Calculated properties

| Compound | Symmetry | Case | Functional | Computed smallest valence-to-conduction band gap at the same k-point [eV] | Energy relative to the unstrained structure [meV atom⁻¹] | Average in-plane stress (σ_xx + σ_yy)/2 (tensile > 0) [GPa] |
|---|---|---|---|---|---|---|
| TiS2 | P6_3mc, no. 186 | +2.4% biaxial strain in the (0001) plane | HSE06+D3(BJ) | 1.041 | 13.04 | 4.435 |